r²SCAN run on tetragonal Ru₂Co₂Cu₄Al₇Cd in I4mm, no. 107, widely separated impurity pair finished: cell parameter a = 5.942 Å, c-axis lattice parameter = 23.58 Å, d_min(Cd–Cd) = 5.224 Å
LDA run on tetragonal YTi₂Co₂ in I4/mmm, no. 139, (100) facet, 8.2 Å thick film finished: DOS within ~0.2 eV of E_F = 1.204 states/eV per atom
r²SCAN run on FeTi2Si2 in P4/mbm, (100) surface, 6.0 Å film (remark: doubtful) finished: DOS within ~0.2 eV of E_F = 0.640 states/eV per atom, spin polarization near the Fermi level = -16.60 %, largest local spin magnetic moment μ_spin = 2.646 μB
PBEsol run on tetragonal NdSF in P4/nmm, no. 129 finished: net magnetization = 1.00 μB per atom
optB88-vdW run on tetragonal CaMg₆ZnO₈ in P4/mmm, no. 123, Liᵢ⁰, pure-element reservoirs, 32-atom supercell (remark: doubtful: it includes the strain energy of another functional's geometry) finished: energy of formation = 3.82 eV
PBEsol run on cubic Y₆In₂CO in Fm-3m, no. 225, B(O), 1 out of 4 finished: ΔE_sub = 6.45 eV
r2SCAN+rVV10 run on trigonal InMnVF₆ in P312, no. 149, neutral vanadium self-interstitial, pure-element reservoirs, 27-atom supercell (remark: doubtful: the reference from which the result counts may be unsound) finished: energy of formation = -0.61 eV
HSE06 run on orthorhombic ordered W₀.₅Mo₀.₅Ge₂ in Cmmm, no. 65 finished: DOS within ~0.2 eV of E_F = 0.085 states/eV per atom